When the Cu–Li complex (Cu_Zn–Li_i) in ZnO (zinc monoxide) (charge 0, atom: Li with 4 O at 1.86 to 2.17 Å, 1 Cu at 2.20 Å and 3 Zn at 2.44 to 2.61 Å, part of the defect) is calculated with HSE06 ΔSCF on r²SCAN geometries (remark: such values missed their lab check, which had only other elements), the Li 1s core-level binding energy shift relative to substitutional Li on the Zn site in charge state -1 is 0.96 eV.